Compound; System; Method; Remark; Result
polar orthorhombic (Pca21) Hf0.5Zr0.5O2 with Ga on 3.12% of the cation sites and Ta on 3.12% of the cation sites; stress-free, one quasi-random Hf15Zr15GaTaO64 cell; DFT-PBEsol; -; "mean static dielectric constant at fixed strain 24.8; εa at fixed strain (static, long axis) 21.4; static dielectric constant along b at fixed strain 27.3; low-frequency dielectric constant along [001], the polar axis, at constant strain 25.5"
polar orthorhombic (Pca21) ZrO2 with Ga on 12.5% of the cation sites and compensating vacancies on 3.12% of the O sites; (001) film at 0% biaxial strain, one quasi-random Zr28Ga4O62 cell; r2SCAN+rVV10; "not checked against measurements; the polar phase is strongly distorted; linear only in small fields"; "mean static dielectric constant at fixed strain 33.7; out-of-plane static dielectric constant at fixed strain 49.5; εa at fixed strain (static, long axis) 20.4; static dielectric constant along b at fixed strain 31.1; low-frequency dielectric constant along [001], the polar axis, at constant strain 49.5"
tetragonal (P42/nmc) ZrO2 with Ba on 3.12% of the cation sites and compensating vacancies on 1.56% of the O sites; clamped to the polar phase's (001) plane at -2% biaxial strain, in its own lowest orientation, one quasi-random Zr31BaO63 cell; DFT (LDA); the same calculation in r2SCAN+rVV10 missed its lab check; "mean static dielectric constant at fixed strain 43.2; out-of-plane static k value at fixed strain (4-fold axis perpendicular to the film plane) 22.7; lowest principal static dielectric constant at constant strain 22.7; intermediate principal low-frequency dielectric constant at constant strain, ionic plus electronic 49.6; largest principal low-frequency dielectric constant, clamped (fixed strain) 57.3"
rutile TiO₂/SnO₂ (001) superlattice; repeated bilayer of 2 and 1 cation planes, free of stress, P21/c structure, ideal rutile basis ordered so that a ≤ b, constant-strain monodomain values at 0 K; DFT (LDA); "the same calculation in r2SCAN+rVV10 missed its lab check; the rutile cell can't hold a distortion that may lower it; its symmetry isn't settled; undoped rutile TiO2 comes out much too soft"; "Tr(ε_static)/3 58.7; zero-frequency relative permittivity along the layer normal 48.0; static dielectric constant along a 64.0; static dielectric constant along b 64.0; static permittivity parallel to the c axis 48.0"
polar o-phase of ZrO₂ (Pca2₁); (101) film, biaxial in-plane strain of +3%; DFT-r2SCAN; not checked against measurements; "mean static dielectric constant at fixed strain 34.9; out-of-plane static dielectric constant at fixed strain 34.5; mean optical dielectric constant 5.01; εa at fixed strain (static, long axis) 21.7; static dielectric constant along b at fixed strain 36.4; low-frequency dielectric constant along [001], the polar axis, at constant strain 46.4"
tetragonal (P42/nmc) HfO2 with In on 18.8% of the cation sites and compensating vacancies on 4.69% of the O sites; stress-free, one quasi-random Hf26In6O61 cell; DFT-r2SCAN; "the same calculation in r2SCAN+rVV10 missed its lab check; the tetragonal cell is distorted, and is tetragonal only on average"; "mean static dielectric constant at fixed strain 24.3; lowest principal static dielectric constant at constant strain 22.2; intermediate principal low-frequency dielectric constant at constant strain, ionic plus electronic 23.8; largest principal low-frequency dielectric constant, clamped (fixed strain) 26.8"
ZrO₂ in the tetragonal P42/nmc structure with Ba replacing 6.25% of the cations, charge-balanced by vacancies on 3.12% of the O sites; polar-phase (111) in-plane lattice, ε∥ = -2%, this phase in its lowest-energy epitaxial orientation, single quasirandom Zr₃₀Ba₂O₆₂ supercell; DFT-PBEsol; "the same calculation in r2SCAN+rVV10 missed its lab check; the tetragonal cell is distorted, and is tetragonal only on average"; "mean static dielectric constant at fixed strain 35.0; static εzz at fixed strain, z along the film normal and the fourfold axis at about 55° to z 35.8; lowest principal static dielectric constant at constant strain 24.5; intermediate principal low-frequency dielectric constant at constant strain, ionic plus electronic 37.5; largest principal low-frequency dielectric constant, clamped (fixed strain) 43.0"
vacancy-compensated Mg-doped Hf₀.₅Zr₀.₅O₂ (monoclinic, P21/c) with 6.25% Mg on cation sites and 3.12% vacancies on O sites; σ = 0, single SQS configuration, Hf₁₅Zr₁₅Mg₂O₆₂; DFT-HSE06; -; "mean static dielectric constant at fixed strain 17.4; lowest principal static dielectric constant at constant strain 15.3; intermediate principal low-frequency dielectric constant at constant strain, ionic plus electronic 18.0; largest principal low-frequency dielectric constant, clamped (fixed strain) 18.9"